DFT results

Calculations on an O vacancy with added S near the interface of amorphous SiO2 on amorphous InGaZnO4 (model 2) (1.3 Å into the amorphous InGaZnO4 from interface 2) with TASK (remark: one site in one model; the glass itself may hold the carrier; includes a wider rearrangement of the stack; an unsure charge correction; its depth differs with its charge; the same calculation in HSE06 missed its lab check) yield a thermodynamic transition level ε(+4/+2) relative to the valence band maximum of amorphous InGaZnO4 of 0.76 eV.